Computed values

NH4RbBr2 (I41/amd)
functional: DFT-r2SCAN
mean atoms-in-molecules (AIM) charge on Rb: 0.85 e
mean atoms-in-molecules (AIM) charge on N: -1.13 e
mean atoms-in-molecules (AIM) charge on H: 0.48 e
mean atoms-in-molecules (AIM) charge on Br: -0.82 e

Li₆NiF₈ (lithium nickel fluoride) (Fm3̄m)
functional: r2SCAN+U
mean atoms-in-molecules (AIM) charge on Li: 0.92 e
mean atoms-in-molecules (AIM) charge on Ni: 1.42 e
mean atoms-in-molecules (AIM) charge on F: -0.86 e

SrSnSi (strontium tin silicide) (C2/m)
functional: DFT-r2SCAN
mean atoms-in-molecules (AIM) charge on Sr: 1.36 e
mean atoms-in-molecules (AIM) charge on Sn: -0.60 e
mean atoms-in-molecules (AIM) charge on Si: -0.76 e

Cs₂AgCdCl₅ (cesium silver cadmium chloride) (Cmc2₁)
functional: r2SCAN+rVV10
mean atoms-in-molecules (AIM) charge on Cs: 0.86 e
mean atoms-in-molecules (AIM) charge on Ag: 0.55 e
mean atoms-in-molecules (AIM) charge on Cd: 1.22 e
mean atoms-in-molecules (AIM) charge on Cl: -0.70 e

Ni-Pd-Pt compound Ni₄Pd₅Pt₂ (C2/m)
functional: DFT-r2SCAN
mean atoms-in-molecules (AIM) charge on Ni: 0.36 e
mean atoms-in-molecules (AIM) charge on Pd: -0.13 e
mean atoms-in-molecules (AIM) charge on Pt: -0.41 e

MgAg₆Sb (magnesium silver antimonide) (P4/mmm)
functional: DFT-r2SCAN
mean atoms-in-molecules (AIM) charge on Mg: 1.56 e
mean atoms-in-molecules (AIM) charge on Ag: -0.26 e
mean atoms-in-molecules (AIM) charge on Sb: -0.02 e

ordered RhSb₀.₇₅As₀.₂₅ (Pm)
functional: DFT-r2SCAN
mean atoms-in-molecules (AIM) charge on Rh: -0.38 e
mean atoms-in-molecules (AIM) charge on Sb: 0.50 e
mean atoms-in-molecules (AIM) charge on As: 0.02 e

Sc5Ni4Al (P4/mmm)
functional: DFT-r2SCAN
mean atoms-in-molecules (AIM) charge on Sc: 1.45 e
mean atoms-in-molecules (AIM) charge on Ni: -1.52 e
mean atoms-in-molecules (AIM) charge on Al: -1.18 e

KCuFeS₂ (potassium copper iron sulfide) (I4̄m2)
functional: DFT-r2SCAN
mean atoms-in-molecules (AIM) charge on K: 0.83 e
mean atoms-in-molecules (AIM) charge on Cu: 0.44 e
mean atoms-in-molecules (AIM) charge on Fe: 0.94 e
mean atoms-in-molecules (AIM) charge on S: -1.11 e

MoSe₄At (P1̄)
functional: r2SCAN+rVV10
mean atoms-in-molecules (AIM) charge on Mo: 1.20 e
mean atoms-in-molecules (AIM) charge on Se: -0.25 e
mean atoms-in-molecules (AIM) charge on At: -0.22 e

C₁₇H₁₇NO₂S (P2₁)
functional: r2SCAN+rVV10
mean atoms-in-molecules (AIM) charge on C: 0.11 e
mean atoms-in-molecules (AIM) charge on H: 0.11 e
mean atoms-in-molecules (AIM) charge on O: -1.22 e
mean atoms-in-molecules (AIM) charge on N: -1.34 e
mean atoms-in-molecules (AIM) charge on S: 0.03 e

La-Sc-In compound LaSc₂In₂ (P4/mbm)
functional: DFT-r2SCAN
mean atoms-in-molecules (AIM) charge on La: 0.91 e
mean atoms-in-molecules (AIM) charge on Sc: 1.26 e
mean atoms-in-molecules (AIM) charge on In: -1.72 e